cubic BaTaO<sub>3</sub> (Pm-3m); PET-OMAD-S (machine-learned potential); bulk modulus: 192 GPa
Sr2MgAlIn2 (Cm), +2.25% uniaxial strain along [010], other dimensions held; DFT-r2SCAN (remark: without LO-TO splitting); highest Γ-point phonon frequency: 226 cm⁻¹
cubic LuAg<sub>2</sub>Al (Fm-3m); r2SCAN+SOC; theoretical energy gap: 0.00 eV
trigonal IrTeI (P3m1); rMGGAC; electron effective mass: 0.82 m_e